Formula, Space group, Functional, Formation energy [eV/atom]
Rb3NaAu2Bi2, Pm, r²SCAN, -0.48